First-principles data

At the r2SCAN level, fluorine at the [1-10] tilt Σ11 (113) symmetric coincidence-site-lattice grain boundary in FCC Au (solute on the Au site 2.5 Å away from the interface plane, boundary area of 0.71 nm² per solute atom) (remark: this method missed its lab check) shows a ΔE_seg (bulk Au substitutional reference, negative = exothermic segregation) of 0.08 eV.